DFT results

optB86b-vdW predicts that Cl1 Sc1 Te1 (space group Pmmn, No. 59) has a density of 4.06 g cm⁻³ and a ΔE vs. competing phases of 40 meV/atom.

r2SCAN gives the (110) face of As1 Se3 Y4 (space group P4/mmm, No. 123) an E<sub>surf</sub> of 0.61 J m⁻².

r2SCAN predicts that low-temperature phase manganese bismuth has a shear modulus of 26 GPa and an E-modulus of 67 GPa.

r2SCAN+U predicts that Cs1 Fe1 O4 (space group Pnma, No. 62) has a density of 3.70 g cm⁻³ and a ΔE vs. competing phases of 351 meV/atom.

r2SCAN predicts that the (001) surface of CaTiPd2Bi2 (space group I-42d) (remark: may be polar) has an E<sub>surf</sub> of 1.02 J m⁻².

HSE06 gives In1 N1 O1 Zn1 (space group P3m1, No. 156) a calculated bandgap energy of 1.10 eV.

Boltzmann equation in the hybrid HSE06 predicts that Ca2 Mo2 O12 Rb3 V1 (space group C2, No. 5) has a coherence fraction κ<sub>C</sub>/κ<sub>L</sub> at 300 K (HSE06, BTE) of 49.95 %, a max-to-min anisotropy ratio of the phonon thermal conductivity at 300 K from HSE06 BTE calculations of 1.28, a lowest directional lattice thermal conductivity at 300 K from the Boltzmann transport equation with HSE06 of 0.75 W/m·K, an average fractional linewidth Γ/ω at T = 300 K from the HSE06 phonon BTE of 4.61 % and an orientation-averaged phonon thermal conductivity at 300 K calculated with the HSE06 hybrid functional of 0.84 W/m·K.

r2SCAN+rVV10 gives the (10-14) face of Cu3 In6 Si1 Te13 Tl1 (space group R3, No. 146) an E<sub>surf</sub> of 0.46 J m⁻².

r2SCAN gives Be2 Te3 Zn1 (space group P6<sub>3</sub>mc, No. 186) a shear modulus of 35 GPa and an E-modulus of 86 GPa.

r2SCAN+rVV10 gives K1 La1 Sn3 Te5 (space group R3m, No. 160) (temperature: 300) a c-axis lattice thermal conductivity at 300 K from the Boltzmann transport equation with r2SCAN of 0.73 W/m·K.

G₀W₀@r2SCAN gives O4 Rb4 Sn1 (space group P-1, No. 2) (start: r²SCAN) a min. E<sub>g</sub>^dir (G0W0, r2SCAN start) of 4.82 eV and a r2SCAN-based G0W0 direct–fundamental gap difference of 0.09 eV.

HSE06 gives Ba3BiN (space group R-3m) a calculated minimum direct band gap of 1.37 eV.

r2SCAN+U predicts that AgCuO2 (space group P63/mmc) has a formation energy of -0.50 eV per atom.

r2SCAN+rVV10 predicts that Se1 Sn3 Te2 (space group Pnma, No. 62) has an E-modulus of 40 GPa.

AMSET (on r2SCAN's bands) predicts that La2Sn2O7 (space group Fd-3m) (wavelength: 213, thickness: 1200, diameter: 40, bias: 3, gap: HSE06, bands: semilocal) has an electron mobility in the photodiode of 83.6 cm2/V·s and a hole drift mobility in the photodiode of 7.5 cm2/V·s.

r2SCAN predicts that Al2 Be1 C2 (space group P6<sub>3</sub>/mmc, No. 194) has a net magnetic moment μ of 0.00 μB per atom.

r2SCAN predicts that Ba4 Hf3 O12 Ta1 (space group Im-3m, No. 229) has a bulk modulus B of 176 GPa.

a model fitted to full electron-phonon transport (PBEsol, on bands fitted to HSE06's) predicts that Ag1 In1 Se4 Zn2 (space group I-42m, No. 121) (carriers: electrons) has a maximum n-type power factor (direction-averaged, from a model fitted to full matrix elements) of 8.3 μW/(cm K²).

r2SCAN+rVV10 predicts that In1 Pr4 Te3 (space group Pm-3m, No. 221) has an intermediate principal plasma energy normalized to the largest of 1, a solar absorptance of a flat surface of 55 %, a −Re(ε)/Im(ε) at a wavelength of 800 nm of 0.13, a reflectance at 800 nm of 44 % and a difference in %R between polarizations (λ = 800 nm) of 0 points.

r2SCAN+rVV10 gives Li2 S3 Sn1 (space group C2/m, No. 12) a formation energy of -1.07 eV per atom.

r2SCAN gives Cd1 In1 (space group R-3m, No. 166) a net magnetic moment μ of 0.00 μB per atom.

r2SCAN+rVV10 predicts that Cu1 Hf1 Te3 Tl1 (space group Cmcm, No. 63) has a bulk modulus B of 38 GPa.

r2SCAN+U+rVV10 gives Fe1 K1 O4 Si1 (space group Pna2<sub>1</sub>, No. 33) a net magnetic moment μ of 0.00 μB per atom.

r2SCAN predicts that As4 Cs4 Si1 Ti1 (space group I222, No. 23) has a cell volume per atom of 36.5 Å3/atom.